When Re on Al's site in wurtzite AlN (P63mc) (net spin 5 μB at charge -1 and 4 μB at charge -2, in a metastable form at charge -2) is calculated with HSE06 hybrid DFT (remark: such values missed their lab check), the spectral width of the emission at T = 0 K (h⁺ capture, initial q = -2) is 0.44 eV.